Nb11W5 (Pm-3m); r2SCAN; electrons per atom (filled shells, Nb 4d): 4.3; band centre from the Fermi level (filled shells, Nb 4d): -1.86 eV; electrons per atom (filled shells, W 5d): 4.9; band centre from the Fermi level (filled shells, W 5d): -1.91 eV
ordered Rb0.625K0.375H (R-3m); r2SCAN+rVV10; electrons per atom (filled shells, Rb 4p): 6.0; band centre from the valence band top (filled shells, Rb 4p): -10.43 eV; electrons per atom (filled shells, K 3p): 6.0; band centre from the valence band top (filled shells, K 3p): -13.09 eV; electrons per atom (filled shells, H 1s): 1.6; band centre from the valence band top (filled shells, H 1s): -0.47 eV